Bi3Y4Se in No. 65
functional: r2SCAN+rVV10
mean atomic volume: 29.3 Å3/atom

SnAuTi2 in No. 139
functional: r2SCAN
mean atomic volume: 18.0 Å3/atom

Rh5Ta2Ti in No. 55
functional: r2SCAN
mean atomic volume: 14.9 Å3/atom

CuAgRb2Cl6 in No. 139
functional: r2SCAN+U+rVV10
mean atomic volume: 24.6 Å3/atom